Calculated properties

Compound; Space group; System; Theory; Valence band maximum below the vacuum level [eV]
rhombohedral K4ZnP2; R-3m, #166; (11-20) face, 5.7 Å thick layer; PBE+D3; 2.1